PET-OMat-S+D3(BJ) (machine-learned potential) predicts that K2TlVSe4 in I-42m (+2% uniaxial strain along [001]) has a strain energy Es of 1.756 meV/atom and an applied uniaxial stress (σ > 0 for tension) of 0.953 GPa.
GFN1-xTB (tight binding) gives SiC (silicon carbide) in P3m1 (+1.5% biaxial strain in the (11-20) plane) a strain energy Es of 7.136 meV/atom and an average in-plane stress (σxx + σyy)/2 (tensile > 0) of 6.624 GPa.
DFT-LDA predicts that rock-salt NaCl (+1.6% biaxial strain in the (110) plane) has a strain energy Es of 1.893 meV/atom and an average in-plane stress (σxx + σyy)/2 (tensile > 0) of 0.903 GPa.
PBEsol+D3(BJ) predicts that In2AlBN4 in I-4 (-1% uniaxial strain along [110]) has a strain energy Es of 1.031 meV/atom and an applied uniaxial stress (σ > 0 for tension) of -2.567 GPa.
GFN1-xTB (tight binding) gives W3MoS3Se5 in P3m1 (+2% biaxial strain in the (0001) plane) (remark: doubtful: it relaxed to a cell whose proportions differ from the given one's by over 8%) a strain energy Es of 8.850 meV/atom and an average in-plane stress (σxx + σyy)/2 (tensile > 0) of 3.755 GPa.
r²SCAN+D3(BJ) gives rhombohedral indium zinc sulfide in R3m (+1.5% biaxial strain in the (0001) plane, other dimensions held) a strain energy Es of 4.901 meV/atom and an average in-plane stress (σxx + σyy)/2 (tensile > 0) of 2.242 GPa.
r2SCAN meta-GGA gives BaTe (barium telluride) in Pm-3m (-0.5% biaxial strain in the (001) plane) a strain energy Es of 0.667 meV/atom and an average in-plane stress (σxx + σyy)/2 (tensile > 0) of -0.475 GPa.
CHGNet 0.3.0+D3(BJ) (machine-learned potential) gives Ba3Lu4O9 in R3 (+1.5% shear strain between [1-100] and [0001]) a strain energy Es of 0.443 meV/atom and a tangential stress of 0.583 GPa.
PBEsol+U gives stannite CZTSe (-0.8% uniaxial strain along [110]) a strain energy Es of 0.339 meV/atom and an applied uniaxial stress (σ > 0 for tension) of -0.589 GPa.
SevenNet-l3i5 (machine-learned potential) predicts that Pb3SeTe2 in Immm (+1% biaxial strain in the (001) plane) has a strain energy Es of 1.488 meV/atom and an average in-plane stress (σxx + σyy)/2 (tensile > 0) of 0.702 GPa.
r2SCAN meta-GGA predicts that Zn2OS in I-42d (-1.2% biaxial strain in the (100) plane) has a strain energy Es of 1.344 meV/atom and an average in-plane stress (σxx + σyy)/2 (tensile > 0) of -1.229 GPa.
r2SCAN meta-GGA predicts that Mg2CaBN3 in P6_3/mmc (-1.5% biaxial strain in the (0001) plane) has a strain energy Es of 3.992 meV/atom and an average in-plane stress (σxx + σyy)/2 (tensile > 0) of -3.086 GPa.